First-principles data

Q: What does DFT-PBEsol give for a neutral Al-on-As antisite (Al_As) (site 1 of 3) in AlAs3In6P4 [Cm] (42-atom cell, from the pure elements)?
A: The formation energy is 2.3 eV.